Within MS-PBEl, the (100) face of orthorhombic BaNiGe in Pnma (11.7 Å film) is found to have a near-Fermi-level density of states (DOS, window half-width ≈ 0.2 eV) of 0.743 states/eV per atom.
Within r²SCAN+SOC, tetragonal Pt4AuCu in P4/mmm is found to have a near-Fermi-level density of states (DOS, window half-width ≈ 0.2 eV) of 0.988 states/eV per atom.
The (100) face of orthorhombic LiO3 in Imm2 (4.1 Å film) was studied in HSE06, where its near-Fermi-level density of states (DOS, window half-width ≈ 0.2 eV) equals 0.537 states/eV per atom.
Within PBEsol, the (10-10) face of trigonal La3Bi2Se in P-3m1 (15.7 Å film) is found to have a near-Fermi-level density of states (DOS, window half-width ≈ 0.2 eV) of 0.521 states/eV per atom.
Within PBEsol, the (010) face of monoclinic Hf2NbVN4 in Cm (7.8 Å film) is found to have a near-Fermi-level density of states (DOS, window half-width ≈ 0.2 eV) of 0.473 states/eV per atom.
Within SCAN+rVV10, the (100) surface of TiIrZn2 in P21/m (9.9 Å film) is found to have a near-Fermi-level density of states (DOS, window half-width ≈ 0.2 eV) of 0.571 states/eV per atom.
Within r²SCAN, the (11-20) surface of TiTaNb2C3 in R3m (6.2 Å film) is found to have a near-Fermi-level density of states (DOS, window half-width ≈ 0.2 eV) of 0.637 states/eV per atom.
Within HSE06, the (10-10) surface of AgCrTe2 in R-3m (4.5 Å film) is found to have a near-Fermi-level density of states (DOS, window half-width ≈ 0.2 eV) of 0.251 states/eV per atom, a DOS spin polarization near EF of 63.78 % and a maximum site-projected spin moment of 4.083 μ_B.